First-principles data

formula & symmetry & system & functional & remark & result \\
\hline
YAgSn & P63mc & r2SCAN structure & r2SCAN & - & mean Fermi velocity 5.54 ×10⁵ m/s \\
α-Al2O3 & R-3c & Cr on Al's site, in its lowest form at each charge & DD-r2SCAN & the supercell may bias an open shell's anisotropy; not checked against measurements & lowest principal value of the elastic dipole (positive if it expands the crystal) (charge -1, Fermi level at the valence band top) 6.1 eV; middle principal value of the elastic dipole (positive if it expands the crystal) (charge -1, Fermi level at the valence band top) 15.9 eV; highest principal value of the elastic dipole (positive if it expands the crystal) (charge -1, Fermi level at the valence band top) 19.4 eV \\
N2 on the bare (111) surface of bixbyite Y2O3 & - & molecular adsorption, coverage 0.52 nm⁻² & r2SCAN+rVV10 & - & shortest bond from adsorbate N to surface Y 2.75 Å; largest change in N-N bond length on adsorption 0.001 Å \\
substitutional fluorine impurity (F_O) in an amorphous oxide of In and Zn in the atomic ratio 1:1 & - & at an O site with original bond lengths of 1.92, 1.96 and 2.04 Å (Zn–O) and 2.21 Å (In–O) & DD-PBE0 & a learned potential made the glass; not checked against measurements; one site in one model; includes a lasting rearrangement of the glass & reaction energy of filling the O vacancy (negative if favourable) (from ½F2, charge 0 when empty and +1 when filled, Fermi level at the conduction band minimum) -4.62 eV; reaction energy of filling the O vacancy (negative if favourable) (from ½F2, charge +2 when empty and +1 when filled, Fermi level at the conduction band minimum) -4.36 eV \\
amorphous SiO2 with 4.1 OH per nm² & - & I atom (in a molecule with no bond to the surface; bonded to C; accepting 2 H bonds from O) of intact adsorbed EtI, coverage 0.69 per nm² & r2SCAN on r2SCAN+rVV10 geometries & one small patch, and a learned potential made the glass; the surface is metastable, as it has a lower form & Bader charge of I (ground state) -0.08 e; Bader charge of I (with the core hole, counting its charge) 0.44 e; adsorbate's gain of Bader electrons with the core hole (which overstates the charge transfer) 0.10 \\
O vacancy in Mo(110)/m-HfO2(010)/Mo(110) & - & d = 2.2 Å from the electrode's outermost plane, interface 2, 2 Hf + 1 Mo coordination, 9.4×10¹³ cm^-2 & HSE06 & one site in one model; only its sign was checked against measurements & shift of the electron barrier (positive if the effective work function rises) -0.03 eV \\
monoclinic ZrO2 of space group P21/c doped with La (6.25% of cation sites) and Y (6.25% of cation sites), compensated by vacancies on 3.12% of O sites & - & no applied stress, one SQS realization with cell contents Zr28La2Y2O62 & HSE06 on r2SCAN+rVV10 geometries & not checked against measurements & calculated band gap (counting any defect levels) 5.33 eV \\
monoclinic ZrO2 & No. 14 & (Si_Zr–O_i) defect complex, charge 0, atom: O with 1 O at 1.46 Å, 1 Si at 1.75 Å and 1 Zr at 2.44 Å, part of the defect & r2SCAN & - & Bader charge of O (ground state) -0.83 e \\
bare Ru(0001) slab & - & reaction C6H6N* + H2O → aniline + OH* at a full inhibitor layer of aniline (bound by aniline → C6H6N* + ½ H2; 1.9 per nm²), 10 Pa gas pressure, 1.57 nm² cell & transition-state theory on r2SCAN+rVV10 & this method missed its lab check on layers' densities and losses & Arrhenius activation energy of the reaction from the adsorbed state (250 °C) 0.01 eV; log10 of the prefactor of the reaction from the adsorbed state in s⁻¹ (250 °C) 13.0; log10 of the rate constant of the reaction from the adsorbed state in s⁻¹ (250 °C) 13.0; log10 of the reverse rate constant in s⁻¹ (250 °C) 12.7; Arrhenius activation energy of desorption of the gaseous product (250 °C) 3.12 eV; log10 of the prefactor of desorption of the gaseous product in s⁻¹ (250 °C) 19.7 \\
Cu (100) surface, no adsorbates & - & etch step CHF3(g) → CHF2 (on 1 Cu) + F (on 3 Cu) (CHF3 breaking its C-F bond), in-plane supercell area: 1.01 nm2 & r2SCAN+rVV10 & not checked against measurements & activation barrier (from the adsorbed state) 1.53 eV; transition-state energy (relative to the separated reactants) 1.29 eV; reverse barrier 1.59 eV; overall barrier (largest rise from any state to a later one) 1.53 eV \\
amorphous InGaZnO4 with 6.9 OH groups/nm² & - & O atom (in C3H8AlO2; bonded to C and Al, and to Ga of the surface) of the adsorbed product of the step O-AlMe(OiPr)* + H2O → O-Al(OH)(OiPr)* + CH4 (earlier: AlMe2(OiPr) monomer binds at O-H and loses Me as CH4), adsorbed at a surface density of 0.86 × 10¹⁴ per cm² & r2SCAN ΔSCF on r2SCAN+rVV10 geometries & not checked against measurements; one small patch, and a learned potential made the glass; the surface is metastable, as it has a lower form; the product may have lower forms & core-level O 1s binding-energy shift (relative to O bonded to C and Al in gaseous AlMe2(OiPr)) 0.30 eV; initial-state part of the O 1s shift (relative to O bonded to C and Al in gaseous AlMe2(OiPr)) 1.47 eV; final-state (screening) part of the O 1s shift (relative to O bonded to C and Al in gaseous AlMe2(OiPr)) -1.17 eV \\
gaseous TiF4(NMe3)⁻ & - & doublet, anion of: tetrafluoro(trimethylamine)titanium & ωB97X-D3(BJ) & - & Hirshfeld charge on the Ti atom 0.39 e; least positive Hirshfeld charge on one F atom -0.39 e; most positive Hirshfeld charge on one F atom -0.34 e; Hirshfeld charge on the trimethylamine ligand 0.03 e; Hirshfeld spin population on the Ti atom 0.89; lowest Hirshfeld spin population on one F atom 0.01 \\
the reaction CH3NH2* → CH3* + NH2* on Mo(110) & - & - & optB88-vdW//rev-vdW-DF2 & not checked against measurements & reaction energy (each species adsorbed separately) -1.15 eV \\
Ag (single atom) / free-standing 1L h-BN with one V_N & - & - & HSE06+rVV10 on r2SCAN+rVV10 geometries & the same calculation in r2SCAN+rVV10 missed its lab check & binding energy (at its deepest site, against the free atom, positive if bound) 2.02 eV; energy relative to the free atom (at the transition state for passing through) 1.60 eV; energy relative to an adatom on the pristine sheet (at its deepest site) -1.84 eV; energy relative to an adatom on the pristine sheet (at the transition state for passing through) 1.78 eV \\
Ir(C2H5)F5* → IrF5* + C2H5* on Ir(111) & - & - & harmonic transition-state theory on RPBE//rev-vdW-DF2 & only an estimate, as no saddle converged & log10 of the forward rate constant in s⁻¹ (200 °C) -6.6; log10 of the forward rate constant in s⁻¹ (300 °C) -3.2; log10 of the forward rate constant in s⁻¹ (400 °C) -0.8; log10 of the backward rate constant in s⁻¹ (300 °C, per site at unit coverages) -1.7 \\
AlN & P63mc & wurtzite structure, in shear on (0001) along [1-100], other stresses relaxed & r2SCAN & - & volume change (at 21% shear strain) -0.9 %; volume change (at 24.5% shear strain) -1.4 %; volume change (at 28% shear strain) -2.2 %; volume change (at 31.5% shear strain) -3.1 %; volume change (at 35% shear strain) -4.4 % \\
amorphous In-Ga-Zn oxide (In:Ga:Zn = 2:3:1) & - & H atom (neighbours In at 1.79 Å (which has 5 O), Ga at 1.83 Å (4 O); nearest O at 2.33 and 2.38 Å) at interstitial H (charge -1; as H on metal; nearest metals In at 1.8 Å, Ga at 1.8 Å, Zn at 2.8 Å, Ga at 3.0 Å and In at 3.1 Å) & LAK on r2SCAN geometries & such values missed their lab check, which had only other elements; a learned potential made the glass; usually not the lowest form at this charge & quadrupole coupling C_Q of ²H 0.077 MHz; field-gradient asymmetry η 0.15 \\
Langmuir–Hinshelwood step H2O* + Cl* → HCl* + OH* on the (111) surface of Rh precovered with 6.0 Cl per nm² & - & periodic surface cell of 1.01 square nanometres & RPBE//rev-vdW-DF2 & the barrier may be too high, as the path starts above the reactants' lowest state; the clean surface's value is doubtful; the top lies below the separated reactants or products & energy of the transition state less that on the clean surface, both relative to the gas 0.38 eV \\
ferroelectric LiNbO3 & R3c & Ta on Li's site & r2SCAN & - & Bader charge of the Ta atom (defect charge +4) 3.03 e; Bader charge of the Ta atom (defect charge +2) 2.68 e \\
a shorted capacitor of polar (Pca21) Hf0.5Zr0.5O2 (111) between N-ended MoN(0001) electrodes & - & 6 cation planes thick, ordered alloy, NiAs-type MoN strained to fit the film, abrupt single-domain model, polarization counted from cubic fluorite & LDA on r2SCAN+rVV10 geometries & the same calculation in HSE06 missed its lab check; the electrode is strained by up to 5.4%; an electrode reconstructed & electron barrier (interface that the polarization points away from) 2.60 eV; electron barrier (interface that the polarization points toward) 2.39 eV; hole barrier (interface that the polarization points away from) 1.35 eV; hole barrier (interface that the polarization points toward) 1.56 eV \\
rock salt TiN & No. 225 & (S_N–Vac_N) defect complex, in the lowest-lying minimum on its diffusion path & PBEsol & a rival form or path lies close; not checked against measurements & lowest principal value of the elastic dipole (positive if it expands the crystal) 17.5 eV; middle principal value of the elastic dipole (positive if it expands the crystal) 19.4 eV; highest principal value of the elastic dipole (positive if it expands the crystal) 21.1 eV \\
hcp Re & No. 194 & structure optimized with r2SCAN & HSE06 + Boltzmann transport with a constant mean free path & the same calculation in r2SCAN missed its lab check; the lattice has imaginary phonons at 295 K in one or more functionals & apparent carrier density from the size of the mean Hall coefficient at 295 K 14.2 ×10²² cm⁻³; Hall mobility at 295 K per nm of mean free path 0.696 cm²/(V s) \\
bare Al(111) & - & C atom (in C8H10O2Ru; bonded to 2 H, C and Ru; one of 2 alike) of the adsorbed product of the step Ru(dmbd)(CO)3 → Ru(dmbd)(CO)2* + CO* (dmbd = 2,3-dimethylbutadiene), coverage 0.91 per nm² & PBEsol ΔSCF on r2SCAN+rVV10 geometries & its lab check passed, but had no case like this; the product may have lower forms & core-level C 1s binding energy (from the Fermi level, calibrated to one measured line) 284.30 eV \\
antiperovskite La3InN & Pm-3m & r2SCAN structure & r2SCAN + Boltzmann transport with a constant mean free path & this method missed its lab check; without dispersion, so weakly bound layers or chains may lie too far apart & ordinary weak-field Hall coefficient at 295 K (negative if electron-like) -2.69 ×10⁻¹⁰ m³/C \\